Computed values

We ran transition-state theory on r²SCAN+rVV10 on the reaction [C5H9O2]* + HfCl4 → Cl* + [C5H9O2]HfCl3* at a full inhibitor layer of pivalic acid (bound by tBuCOOH → C5H9O2* + ½ H2; 3.4 per nm²) on clean Cu(111) (1.48 nm² slab cell, gas phase at 10 Pa) (remark: not checked against measurements; a chelated product may be lower; a product has no bond to the surface, and might desorb; from a constrained structure, not a true saddle; the top may be a constrained point on the way into the layer; with estimated vibrations) and found that its log10 of the rate constant of the reverse reaction in s⁻¹ at 250 °C is 3.0.
When the reaction Hf(MeCp)2Me(OMe) → Hf(MeCp)2Me* + OMe* (Hf(MeCp)2Me(OMe) = methoxo(methyl)bis(methylcyclopentadienyl)hafnium) on (0001)-oriented Ru with a (2×2) superstructure of hcp-bound O (one O per four surface Ru atoms) (slab cell with a surface area of 1.01 nm²) is calculated with RPBE//r²SCAN+rVV10 (remark: r2SCAN+rVV10 missed its lab check on barriers; a lower path may exist; crowded by its periodic images), the activation barrier relative to the adsorbed state is 0.52 eV and the transition-state energy relative to the separated reactants is 2.37 eV.
When the reaction Cl* + Hf(NEtMe)4 → NEtMe* + HfCl(NEtMe)3 (Hf(NEtMe)4 = tetrakis(ethylmethylamido)hafnium) on chlorinated monoclinic HfO2(-111), with 2.3 terminal Cl and 6.9 bridging Cl per nm² (1.31 nm² cell) is calculated with HSE06-D3(BJ)//r²SCAN+rVV10 (remark: r2SCAN+rVV10 missed its lab check on barriers; includes the strain of a crowded layer), the activation barrier relative to the adsorbed state is 1.64 eV and the transition-state energy relative to the separated reactants is 0.64 eV.
When the reaction SiH2(NEt2)2 → SiH(NEt2)2* + H* (SiH2(NEt2)2 = bis(diethylamino)silane) at a full inhibitor layer of butanethiol (bound by BuSH → C4H9S* + ½ H2; 6.1 per nm²), less one molecule per cell, on clean W(110) (1.48 nm² slab cell, gas phase at 10 Pa) is calculated with transition-state theory on optB88-vdW//r²SCAN+rVV10 (remark: not checked against measurements; from a constrained structure, not a true saddle; the inhibitors move aside, over an unknown barrier; the reference layer relaxed to a lower form; the top may be a constrained point on the way into the layer; with estimated vibrations), the Arrhenius activation energy at 250 °C, relative to the adsorbed state is 3.80 eV, the log10 of the forward rate constant from the adsorbed state (s⁻¹) at 250 °C is -24.7 and the log10 of the reaction probability at 250 °C is -36.4.
We ran HSE06-D3(BJ)//r²SCAN+rVV10 on the reaction O-H* + Ta(NtBu)(NMe2)3 → O-Ta(NtBu)(NMe2)2* + HNMe2 (Ta(NtBu)(NMe2)3 = (tert-butylimido)tris(dimethylamido)tantalum) at a full inhibitor layer of (dimethylamino)trimethylsilane (bound by SiMe3(NMe2) + H* → SiC3H9* + C2H7N; 2.8 per nm²) on a-SiO2 slab with 4.1 surface OH per nm² (slab cell with a surface area of 1.45 nm²) (remark: not checked against measurements; from a constrained structure, not a true saddle; one patch of a glass that a learned potential made; the slab has a lower form) and found that its transition-state energy relative to the separated reactants is 1.42 eV, its activation barrier relative to the adsorbed state is 2.19 eV and its change in transition-state energy on inhibition, inhibited minus uninhibited, most favourable site on each surface is 2.81 eV.
When H2 adsorbed on a full inhibitor layer of HCOOH (bound by HCOOH → CHO2* + ½ H2; 5.6 per nm²) on bare (100) face of TiN (slab cell with a surface area of 1.78 nm²) is calculated with transition-state theory on r²SCAN+rVV10 (remark: this method missed its lab check on layers' densities and losses), the log10 A (s⁻¹), molecular desorption, 250 °C is 12.7, the common logarithm of k_des in s⁻¹ for the molecularly adsorbed species leaving intact at 150 °C is 12.9, the common logarithm of k_des in s⁻¹ for the molecularly adsorbed species leaving intact at 250 °C is 12.9, the common logarithm of k_des in s⁻¹ for the molecularly adsorbed species leaving intact at 350 °C is 12.8 and the common logarithm of k_des in s⁻¹ for the molecularly adsorbed species leaving intact at 450 °C is 12.8.
We ran r²SCAN+rVV10 on MoCl5 adsorbed on a full inhibitor layer of aniline (bound by aniline + OH* → C6H6N* + H2O; 4.9 per nm²) on hydroxylated wurtzite ZnO(0001), with 5.6 bridging OH per nm² (1.44 nm² cell) (remark: the adsorbed precursor is ionized, so this holds only at about one per cell; the polar slab has an unscreened field) and found that its shortest Cl–H distance between the molecule and an inhibitor (Cl in the molecule, H in the inhibitor) is 2.77 Å, its height of the precursor Mo atom above the topmost heavy atom of the undisturbed layer is 2.5 Å and its adsorbate net charge from Bader analysis is -0.52 e.